r2SCAN+U run on Co2VO3(PO4) (Cm) finished: volume = 11.4 Å³ per atom